First-principles data

| Formula | Symmetry | System | Method | Remark | Result |
|---|---|---|---|---|---|
| monoclinic HfO₂ | P2₁/c, monoclinic | Sn replacing Hf next to an O vacancy defect, lowest-energy structure taken separately for each charge | DFT-HSE06 | not checked against measurements | relaxation volume (charge 0) 0.1 Å³; slope of the formation energy with tensile biaxial strain in the (001) plane (charge 0) 16 meV/%; slope of the formation energy with tensile strain under uniaxial stress along [100] (charge 0) 33 meV/% |
| wurtzite AlN | - | B replacing Al next to a N vacancy defect, lowest-energy structure taken separately for each charge | DFT-r2SCAN | not checked against measurements | relaxation volume (charge 0) -8.5 Å³; slope of the formation energy with tensile biaxial strain in the (001) plane (charge 0) 132 meV/%; slope of the formation energy with tensile strain under uniaxial stress along [100] (charge 0, minimum over orientations) 6 meV/%; slope of the formation energy with tensile strain under uniaxial stress along [100] (charge 0, maximum over orientations) 131 meV/% |
| intermetallic Zr₄Al₃ | P6/mmm, hexagonal | Zr vacancy defect, site with 2 equivalent positions in the cell and -6m2 symmetry | DFT-r2SCAN | - | relaxation volume (112-site supercell) -3.9 Å³ |
| diamond cubic Si | - | O at a substitutional site, lowest-energy structure taken separately for each charge | DFT-HSE06 | - | relaxation volume (charge -1, Fermi level at the valence band top) -11.7 Å³; relaxation volume (charge -1, Fermi level at the conduction band bottom) -8.8 Å³; slope of the formation energy with tensile biaxial strain in the (001) plane (charge -1, Fermi level at the valence band top, minimum over orientations) 17 meV/%; slope of the formation energy with tensile biaxial strain in the (001) plane (charge -1, Fermi level at the valence band top, maximum over orientations) 235 meV/%; slope of the formation energy with tensile strain under uniaxial stress along [110] (charge -1, Fermi level at the valence band top, minimum over orientations) 8 meV/%; slope of the formation energy with tensile strain under uniaxial stress along [110] (charge -1, Fermi level at the valence band top, maximum over orientations) 168 meV/% |
| 3C-SiC | F4̄3m, cubic | O replacing C next to a C vacancy defect, in the lowest-energy configuration along its migration path | DFT-PBEsol | a rival form or path lies close; not checked against measurements | relaxation volume (charge +2, Fermi level at the valence band top) -1.8 Å³; relaxation volume (charge +2, Fermi level at the conduction band bottom) -3.1 Å³ |
| Al | Fm3̄m, cubic | H interstitial, alternative low-energy site, H coordinated by 6 Al, 1.99 Å from the nearest ideal Al position | DFT-r2SCAN | rough, from a coarse k-mesh | relaxation volume 1.2 Å³ |
| hexagonal close-packed Ti | - | Sn–vacancy pair, in the lowest-energy configuration along its migration path | RPBE | a rival form or path lies close; the same calculation in PBEsol missed its lab check | relaxation volume -2.6 Å³ |
| intermetallic Al₃Sc | Pm3̄m, cubic | V_Al–Ar complex, Ar coordinated by 4 Sc and 8 Al | DFT-r2SCAN | rough, from a coarse k-mesh | relaxation volume 17.9 Å³ |
| InGaZnO4 | P2/m | vanadium (V, which isn't a vacancy) on Ga's site, with its cations ordered, in its lowest form at each charge | DFT-HSE06 | not checked against measurements | relaxation volume (charge +1, Fermi level at the valence band top) 2.6 Å³; relaxation volume (charge +1, Fermi level at the conduction band bottom) 6.3 Å³ |
| molybdenum silicide MoSi₂ | I4/mmm, tetragonal | H interstitial | DFT-r2SCAN | - | relaxation volume (225-site supercell) 3.0 Å³; distance from the defect atom to the nearest Si atom 1.80 Å; Bader charge of the H defect atom -0.62 e |
| monoclinic ZrO₂ | - | Ge replacing Zr next to an O vacancy defect, lowest-energy structure taken separately for each charge | DFT-r2SCAN | not checked against measurements | relaxation volume (charge -1, Fermi level at the valence band top) 4.9 Å³; relaxation volume (charge -1, Fermi level at the conduction band bottom) 4.8 Å³ |
| vanadium silicide VSi₂ | P6₂22, hexagonal | Ti replacing Si | DFT-r2SCAN | - | relaxation volume (243-site supercell) 6.0 Å³; distance from the defect atom to the nearest Si atom 2.54 Å; displacement of the Ti defect atom from the center of its site 0.07 Å; Bader charge of the Ti defect atom 1.15 e |